DFT results

According to r²SCAN+rVV10, Y5Sb4Te [Immm] has a nearest-neighbour bond length d(Y–Sb) of 3.03 Å and a nearest-neighbour bond length d(Y–Te) of 3.09 Å.

According to r²SCAN+rVV10, monoclinic C6H14N8O4 [P21/c] has a N 2p orbital occupancy per atom of 4.0 and an occupied N 2p band centre relative to the VBM of -6.16 eV.

According to r²SCAN+rVV10 shifted to the HSE06 gap, C8H22N2O7 [P21] has a RI at 589 nm (along b) of 1.53, a refractive index (589 nm, 31° from c) of 1.58 and a refractive index for 589 nm light polarised at an angle of 44° to the a-axis of 1.60.

At the r2SCAN level, monoclinic Ir2Ni5Rh5 [C2/m] shows a calculated electronic band gap of 0.00 eV.